Computed values

MACE-MPA-0 (machine-learned potential) run on SrCa2SnO (P4/mmm) finished: highest Γ-point phonon frequency of the simulation cell = 336.5 cm⁻¹
DFT-HSE06 run on Al4PAs2Sb (I-4) finished: highest Γ-point phonon frequency of the simulation cell = 397.6 cm⁻¹
MACE-MPA-0 (machine-learned potential) run on Sc3Pt2Ga (Immm) finished: highest Γ-point phonon frequency of the simulation cell = 269.8 cm⁻¹
DFT-r2SCAN run on Rb3AlGa2Bi3H3 (R3) (remark: doubtful) finished: highest Γ-point phonon frequency of the simulation cell = 1609 cm⁻¹
DFT-PBEsol run on RaO2 (C2/m) finished: highest Γ-point phonon frequency of the simulation cell = 893.7 cm⁻¹
DFT-r2SCAN run on BaSr2NiS2O2 (P1) finished: highest Γ-point phonon frequency of the simulation cell = 600.3 cm⁻¹, maximum site-projected spin moment = 1.412 μ_B
DFT-HSE06 run on La3YO8 (Cm) finished: highest Γ-point phonon frequency of the simulation cell = 917.4 cm⁻¹, LaO2–YO2 mixing energy (Amm2 endmembers as reference) = -0.696 meV/atom
DFT-HSE06 run on BaPbGa2Al2Se8 (P422) finished: highest Γ-point phonon frequency of the simulation cell = 401.1 cm⁻¹, PbGaAlSe4–BaGaAlSe4 mixing energy (P4/nbm endmembers as reference) = 4.184 meV/atom
DFT-HSE06 run on Hf5TiIn2 (C222) finished: highest Γ-point phonon frequency of the simulation cell = 221.4 cm⁻¹, Ti3In–Hf3In mixing energy (I4/mmm endmembers as reference) = 17.63 meV/atom
rev-vdW-DF2 run on α-WO3 (P4/nmm), -1.2% (100) biaxial strain finished: highest Γ-point phonon frequency of the simulation cell = 1060 cm⁻¹, E_strain = 3.245 meV/atom, average of the two in-plane principal stresses (tension taken as positive) = -3.190 GPa
DFT (LDA) run on AlGaSe4 (P1) finished: highest Γ-point phonon frequency of the simulation cell = 425.9 cm⁻¹, GaSe2–AlSe2 mixing energy (P-1 endmembers as reference) = 1.266 meV/atom
DFT-PBEsol run on PbSnSeTe (P2_1/m) (remark: doubtful: differences from other cells or methods may come from unequal k-meshes, smearings or other settings) finished: highest Γ-point phonon frequency of the simulation cell = 122.3 cm⁻¹